Simulation summary

When a surface Ru atom (bonded to H and 9 Ru; 1.2 Å below the adsorbate-free surface's top heavy atom; one of 2 alike) beside reacted SiH3 (split into SiH2 (on O and Ru) and H (on Ru)) on Ru(0001) surface with a 1/4 ML p(2×2) oxygen adlayer in hcp hollow sites (at a coverage of 0.99/nm²) is calculated with PBEsol ΔSCF on r²SCAN+rVV10 geometries (remark: its lab check passed, but had no case like this; other products may be lower), the core-level Ru 3d5/2 binding energy (from the Fermi level, calibrated to one measured line) is 279.61 eV and the core-level Ru 3d5/2 binding-energy shift (relative to the substrate's own line) is -0.39 eV.
We ran r²SCAN ΔSCF on r²SCAN+rVV10 geometries on a surface Ru atom (bonded to H, 6 Al and 4 Ru; level with the adsorbate-free surface's top heavy atom) beside reacted RuCp2 (split into C10H9Ru (on Al and Ru) and H (on Ru)) on pristine RuAl (110) facet (at a coverage of 1.00/nm²) (remark: its lab check passed, but had no case like this; its calibration, in a metal, may not carry over; other products may be lower) and found that its core-level Ru 3d5/2 binding energy (from the Fermi level, calibrated to one measured line) is 278.59 eV.